First-principles data

[r2SCAN] MoC [P-6m2], Au migration by the interstitial mechanism: Q_Bader(Au), lowest-energy state = -0.57 e, Au magnetic moment in the lowest-energy configuration = 0 Bohr magnetons, relaxation volume in the lowest-energy state = 22.4 Å^3, minimum Au-C distance in the ground state = 2.04 Å, minimum Au-Mo distance in the ground state = 2.36 Å
[r2SCAN] Ta4N5 [I4/m], Au hopping between interstitial positions: Q_B(Au, TS) from Bader charge analysis = -0.59 e, local magnetic moment on Au in the transition state = 0 Bohr magnetons, relaxation volume at the saddle point = 24.1 Å^3, shortest Au–N separation in the transition-state geometry = 2.32 Å, shortest Au–Ta separation in the transition-state geometry = 2.50 Å
[r²SCAN (VASP)] elemental silver [Fm-3m], Au on Ag's site at the coherent twin boundary on (111): Bader charge on Au at the site closest to the fault plane = -0.4 e, d_min(Au–Ag) at the site closest to the fault plane = 2.906 Å, off-center displacement of Au at the site closest to the fault plane = 0.00 Å, gold Bader net charge away from the fault (bulk-like site) = -0.4 e, distance from Au to its nearest Ag neighbor in the bulk-like region far from the fault = 2.906 Å, off-center displacement of Au far from the fault = 0.00 Å
[r2SCAN] one Au interstitial in FSG (SiOF) with 7% F, charge state q = 0, arithmetic mean over cells (remark: the glass is a bond-switching model): atoms-in-molecules charge of Au at the migration TS = 0.01 e, total spin moment at the transition state (TS) of the hop = 1 Bohr magnetons, distance from Au to its nearest atom at the transition state of migration = 2.61 Å, elastic strain energy of the glass network at the migration transition state = 0.38 eV